DFT results

According to rVV10, W (Im-3m) (-3% biaxial strain in the (001) plane) has a density of states within about 0.2 eV of the Fermi energy of 0.472 states/eV per atom, an average band velocity magnitude at E_F of 8.026 10⁵ m/s, an E_strained − E_unstrained of 52.39 meV/atom and a mean biaxial stress (tension positive) of -17.93 GPa.

At the optB88-vdW level, NiPtCoMn (No. 47) shows a density of states within about 0.2 eV of the Fermi energy of 1.094 states/eV per atom, a spin polarization P close to the Fermi level of 35.00 % and a maximum site-projected spin moment of 2.845 Bohr magnetons.

At the DFT-r2SCAN level, Ge2Al2Te5 (P-3m1) (on the lattice of Ge2Ga2Te5) (remark: doubtful) shows a density of states within about 0.2 eV of the Fermi energy of 0.100 states/eV per atom.

According to PBE+rVV10L, TiMoN2 (P63/mmc) (-1% biaxial strain in the (0001) plane) has a density of states within about 0.2 eV of the Fermi energy of 0.360 states/eV per atom.